Na2As2Se5 (C2/m, #12) by r2SCAN+rVV10 → ΔE_f -0.47 eV atom⁻¹
HfMnRhPt (I-4m2) by r²SCAN → unsigned quadrupole coupling constant (QCC) of Mn 12.1 MHz, highest NQR transition frequency for Mn 3.63 MHz, Rh-site V_zz -2.45 ×10²¹ V/m², EFG asymmetry parameter η at the Rh site 0.00
Ac2SiBr2 (P-3m1, #164) by r2SCAN + spin-orbit coupling → valence-band spin splitting 0.00 meV, valence-band linear Rashba/Dresselhaus spin-splitting coefficient 0.00 eV Å, spin splitting Δ_CB 0.00 meV, spin-splitting coefficient α_CB 0.00 eV Å
Sr3AsN (Pnma) by r2SCAN+rVV10 → volume per atom 26.0 Å³/atom
La6Al2SiS14 (P3, #143) by r²SCAN → density-of-states mass of conduction electrons 1.6 m_0, effective conduction band density of states (300 K) 4.9e+19 per cm³, spacing of the two lowest CBs 0.38 eV, hole eff. mass 0.94 m_0, density of states effective mass of holes 1.2 m_0, effective density of states at the valence band edge at 300 K 3.4e+19 per cm³
LiTl2ScCl6 (Fm-3m, #225) by r2SCAN+rVV10 shifted to the HSE06 gap → refractive index in the long-wavelength limit 1.94, ε_inf 3.76, refractive index at 589 nm 1.99, Abbe number 29, direct absorption edge (α = 1 μm⁻¹) 5.37 eV, calculated absorption onset energy minus bandgap 0.28 eV
Pd6PtZn2 (P42/mnm, #136) by r²SCAN → ΔE_f -0.32 eV atom⁻¹
Hf3NiRhPdAl3 (P-6, #174) by r²SCAN → Fermi-level DOS including spin-orbit effects 0.31 per eV per atom
C11H15NO2 (P21, #4) by r2SCAN+rVV10 → bulk modulus 14 GPa
Sb2O5 (Cmmm, #65) by r²SCAN → effective mass of electrons 0.18 m_0
La5InAl2 (I4/mcm, #140) by r²SCAN → volume per atom 32.1 Å³/atom
RbNpV2O8 (C2/m) by r2SCAN+U → Np-site μ_spin magnitude (incl. SOC) 1.62 μB, total spin moment (SOC included) 1.88 μB per formula unit
ZrCrAl5 (P4/mmm) by r²SCAN → unsigned quadrupole coupling constant (QCC) of Cr 2.22 MHz, highest NQR transition frequency for Cr 1.11 MHz
AgGaI2Br2 (P1, #1) by HSE → calculated minimum direct band gap 3.59 eV, calculated energy gap including spin-orbit interaction 3.37 eV, calculated lowest direct energy gap with spin–orbit effects 3.37 eV
Nb2Mo4Ge3C3 (C2/c, #15) by r²SCAN → average Bader volume of Nb 12.6 Å3, average Bader volume of Mo 13.3 Å3, average Bader volume of Ge 18.1 Å3, average Bader volume of C 10.1 Å3
PdAu2Sn4 (C2/m, #12) by r²SCAN → Pd 4d contribution to N(E_F) in states per eV per Pd atom 0.14, Au 5d contribution to N(E_F) in states per eV per Au atom 0.078, Sn 5s contribution to N(E_F) in states per eV per Sn atom 0.068, Sn 5p contribution to N(E_F) in states per eV per Sn atom 0.39